compound & space group & system & functional & remark & cleavage energy E$_{cl}$ [J m-2] \\
\hline
2H-SnS$_2$ & - & 2D slab, 3-layer slab & r2SCAN+D3(BJ) & doubtful: it includes the strain energy of another functional's geometry & 0.29 \\
monoclinic NbMoS$_4$ (niobium molybdenum sulfide) & Cm & 2D slab, 2-layer slab & PBE+D3(BJ) & - & 0.59 \\
rhombohedral BiSbTe$_3$ & R3m & 2D slab, number of layers: 1 & PET-OMAD-S+D3(BJ) (machine-learned potential) & - & 0.75 \\
orthorhombic ZrMoS$_4$ (zirconium molybdenum sulfide) & Pmma & 2D slab, 2-layer slab & PBE+D3(BJ) & - & 0.52 \\